With HSE06, we obtain for ScCuSnSe<sub>2</sub>Te (space group Cmcm) (remark: doubtful: it includes the strain energy of another functional's geometry) a formation energy of -0.9 eV per atom. With BEEF-vdW, we obtain for Zr3Ir (space group Pm-3n) a formation energy of -0.4 eV per atom.